Computed values

With r2SCAN on r2SCAN+rVV10 geometries, we obtain for a Cl atom (in Cl2Si; bonded to Si; one of 2 alike) of reacted SiCl2 (inserted into a surface Si-O bond) on amorphous SiO2 surface with OH at an areal density of 4.1 nm⁻² (areal coverage of 0.69 per square nanometer) (remark: one small patch, and a learned potential made the glass; the surface is metastable, as it has a lower form; other products may be lower) a Bader charge of Cl (ground state) of -0.73 e, a Bader charge of Cl (with the core hole, counting its charge) of 0.02 e, an adsorbate's gain of Bader electrons with the core hole (which overstates the charge transfer) of 0.46 and a range of the initial-state Cl 2p3/2 shifts over the like atoms (highest less lowest) of 0.05 eV.
Calculations on a Cl atom (bonded to Mo, and to Mo of the surface; one of 2 alike) of intact adsorbed MoCl5 on pristine molybdenum (110) substrate (areal coverage of 0.89 per square nanometer) with r2SCAN on r2SCAN+rVV10 geometries (remark: may be in another magnetic state; at best metastable, as a reacted form is lower) yield a Bader charge of Cl (ground state) of -0.57 e, a Bader charge of Cl (with the core hole, counting its charge) of -0.05 e and an adsorbate's gain of Bader electrons with the core hole (which overstates the charge transfer) of 0.66.
With r2SCAN meta-GGA, we obtain for Cl on O's site next to a vacancy of O in alpha-Al2O3 (space group R-3c) (charge +1, atom: Cl with 4 Al at 2.15 to 2.29 Å and 9 O at 2.64 to 2.78 Å, part of the defect) a Bader charge of Cl (ground state) of -0.93 e.
Calculations on a Cl atom (in Cl3OW; bonded to W, and to Al and 2 Ru of the surface) of reacted WOCl4 (split into Cl3OW (on Al and Ru) and Cl (on Al and Ru)) on bare RuAl (110) substrate (areal coverage of 1.00 per square nanometer) with r2SCAN on r2SCAN+rVV10 geometries (remark: other products may be lower) yield a Bader charge of Cl (ground state) of -0.64 e, a Bader charge of Cl (with the core hole, counting its charge) of -0.12 e and an adsorbate's gain of Bader electrons with the core hole (which overstates the charge transfer) of 0.60.